Calculated properties

Crystal, Case, Method, Remark, Result
"Si3N4 (amorphous, 4.3 F and 4.3 NH per nm² of surface)", "(dimethylamino)trimethylsilane adsorbed, 1.16 nm² cell, gas at 10 Pa", transition-state theory on HSE06-D3(BJ)//r2SCAN+rVV10, not checked against measurements; one patch of a glass that a learned potential made; the slab has a lower form, "log10 of the fractional coverage of physisorbed or chemisorbed intact molecules in equilibrium with the gas at 250 °C, not counting reactions -6.6"
otherwise H-covered Si(110), "band of the Si-H stretch of SiH bonded to three Si (one mode per cell) at the reacting site before the step SiH2Cl2(g) → SiHCl2* + H* (at two bonded surface atoms (bare Ge and bare Ge)), 1.3 nm² cell", DFT-PBEsol, -, average interatomic distance in the bonds that stretch 1.510 Å
the gas-phase dissociative electron attachment e⁻ + 4-CF3C6H4NH2 → C6H6N (SMILES Nc1cc[c]cc1) + CF3⁻, parent molecule: 4-(trifluoromethyl)aniline, B2GP-PLYP-D3(BJ)//ωB97X-D3(BJ), not checked against measurements, thermochemical reaction threshold ΔE(0 K) 3.17 eV
V_O with added N near the a-SiO2/a-InGaZnO4 interface (model 2), 0.5 Å into the amorphous SiO2 from interface 2, HISS, one site in one model; the same calculation in HSE06 missed its lab check, "Et − Ev (+2/0), a-InGaZnO4 2.31 eV"